Calculated properties

Compound & Symmetry & Theory & Result \\
\hline
C2H10F10N2Np2 & C2/c, no. 15 & r2SCAN+rVV10 & abs(m_spin) on Np (SOC) 2.47 μB; total spin mag. moment incl. SO coupling 2.87 μB per formula unit \\
Rb3Ba2NpO6 & C2/m, no. 12 & r2SCAN+U & abs(m_spin) on Np (SOC) 1.73 μB; total spin mag. moment incl. SO coupling 1.87 μB per formula unit \\
Rb4Ce3PuS8 & R-3m, no. 166 & r2SCAN+rVV10 & abs(m_spin) on Ce (SOC) 0.98 μB; abs(m_spin) on Pu (SOC) 4.57 μB; total spin mag. moment incl. SO coupling 7.82 μB per formula unit \\
LiPbMnO4 & Imma & r2SCAN+U & abs(m_spin) on Mn (SOC) 3.39 μB \\
PtGaCrO6 & P42nm, no. 102 & r2SCAN & abs(m_spin) on Pt (SOC) 0.17 μB; abs(m_spin) on Cr (SOC) 1.53 μB; total spin mag. moment incl. SO coupling 1.03 μB per formula unit \\
Fe5Pd5Pt2 & C2/m, no. 12 & r2SCAN & abs(m_spin) on Pt (SOC) 0.40 μB; total spin mag. moment incl. SO coupling 18.14 μB per formula unit \\
Ce2PuN2Te2 & C2/m, no. 12 & r2SCAN & abs(m_spin) on Ce (SOC) 0.74 μB; abs(m_spin) on Pu (SOC) 3.66 μB; total spin mag. moment incl. SO coupling 5.82 μB per formula unit \\
TiV2Sb & P42/mmc, no. 131 & r2SCAN & abs(m_spin) on V (SOC) 1.34 μB \\